First-principles data

Calculations on CoCu5Ti6 [No. 35] with GGA-PBEsol yield a B_0 of 150 GPa. With r²SCAN, we obtain for a neutral Zn vacancy (site 2 of 2) in MgZn2O3 [P-3m1] (48-atom cell) a mean radial shift ⟨Δr⟩ of the defect's first neighbours (negative if inward) of 0.119 angstrom and a largest host-atom relaxation distance of 0.129 angstrom. Calculations on a two-dimensional structure of ordered Hf0.5Ti0.5S2 [No. 12] (3 monolayers) with rVV10 yield an energy of cleavage of 0.42 J/m^2. With SevenNet-0 (machine-learned potential), we obtain for a neutral vacant oxygen site in GaOZr3 [No. 63] (pure-element reservoirs, 30-atom supercell) an E_form of 5.89 eV. With HSE06+D3, we obtain for a two-dimensional structure of Cl3INV [No. 2] (1-layer) a theoretical band gap of 2.55 eV. With HSE, we obtain for Nb4RhPt3 [P4/mmm] a theoretical band gap of 0.00 eV. With GGA-PBEsol, we obtain for AuBaMg [No. 189] a near-Fermi-level density of states (DOS, window half-width ≈ 0.4 eV) of 0.662 states/eV per atom. Calculations on a film, in (100) orientation, of Co2P2Zr (~7 Å thick, indexed on the ordered crystal's axes, outermost Co replaced by Ni) with GGA-PBEsol yield a theoretical band gap of 0.00 eV.